Calculated properties

Formula, System, Method, Remark, "Segregation energy at the most stable site, relative to a substitutional site in bulk RuAl (negative = favorable segregation) [eV]"
P at an Al site of the [1-10] Σ9 (221) symmetric tilt grain boundary in RuAl with the CsCl structure, 0.80 nm² per solute atom, RPBE, not checked against measurements, -0.62